First-principles data

We ran DFT (r2SCAN) on orthorhombic Ru₂ScSi₂ [Pbcm] and found that its total magnetic moment per atom is 0.00 μB/atom. When rhombohedral RbSn₂P₃O₁₂ [R3̄c] is calculated with DFT (r2SCAN), the total magnetic moment per atom is 0.00 μB/atom. We ran DFT (r2SCAN) on tetragonal PdCoP [P4/nmm] and found that its total magnetic moment per atom is 0.00 μB/atom. When HfTaCAs [P-3m1] is calculated with DFT (r2SCAN), the total magnetic moment per atom is 0.00 μB/atom. When SrSn2Se4 [Ama2] is calculated with r2SCAN+rVV10, the total magnetic moment per atom is 0.00 μB/atom. We ran r2SCAN+rVV10 on rhombohedral IrAgO₂ [R3̄m] and found that its total magnetic moment per atom is 0.00 μB/atom. We ran hybrid DFT (HSE06) on HgIn2Se4 [I-4] and found that its total magnetic moment per atom is 0.00 μB/atom. When hexagonal Ga₅NiLu₃ [P6̄2m] is calculated with DFT (r2SCAN), the total magnetic moment per atom is 0.00 μB/atom.